Computed values

- O vacancy near the amorphous La2O3/amorphous SiO2 interface, layer: amorphous La2O3, distance from interface 2: 2.9 Å, bonded atoms: 4 La: HSE06 (remark: one site in one model; shallow levels aren't counted; includes a wider rearrangement of the stack; the carrier is trapped on other atoms nearby; a lower structure may be missing) stable charge with the Fermi level at the VBM of amorphous La2O3 2 e, stable charge with the Fermi level at the CBM of amorphous La2O3 0.00 e